{"formula": "Cs4SnF6", "sg": "Imm2, no. 44", "xc": "rVV10", "magnetic moment [μB/atom]": 0.00}